Calculated properties

the gas-phase dissociative ionization e⁻ + Ir(acac)(C4H6) → Ir(C4H6)⁺ + acac + 2 e⁻, acac: acetylacetonato, ligand: butadiene
functional: B2GP-PLYP-D3(BJ)//ωB97X-D3(BJ)
remark: not checked against measurements
minimum energy thermochemically required for the reaction at 0 K: 11.59 eV